When RaIrPtSe6 [P312] is calculated with rMS-RPBEl, the calculated electronic band gap is 0.00 eV.